{"compound": "InGa4BP6", "space_group": "P3m1", "method": "DFT-PBEsol", "isotropic shear modulus μ (Hill approximation) [GPa]": 49.28, "Young's modulus E in the Hill approximation [GPa]": 124.3, "elastic constant C11 [GPa]": 150.6, "elastic constant C12 [GPa]": 53.99, "elastic constant C13 [GPa]": 44.68}
{"compound": "Ag2Cu", "space_group": "I4/mmm", "method": "DFT-r2SCAN", "V/N [Å³ per atom]": 15.4}